First-principles data

compound	symmetry	functional	calculated energy gap [eV]
rhombohedral Ga4Al2N3AsP2	#146	r2SCAN	0.00